Simulation summary

Q: What does hybrid DFT (HSE06) give for tin disulfide (Fd3̄m, cubic) (+1.2% shear strain between [001] and [110])?
A: The calculated energy gap is 2.14 eV.
As measured, unstrained SnS2 (phase not stated) has a band gap of 2.18 eV (bulk).

Q: What does r2SCANh give for Hf2 S4 Se2 Ti1 (P3m1, trigonal)?
A: The calculated energy gap is 0.80 eV.

Task: estimate the HSE12 result for Cu1 P1 Si1 Ti1 (P4/nmm, tetragonal).
Answer: calculated energy gap 0.00 eV

Q: What does r2SCAN+D3(BJ) give for CH₄N₂Se (Pmc2₁, orthorhombic) (+1.8% shear strain between [100] and [001])?
A: The calculated energy gap is 3.21 eV.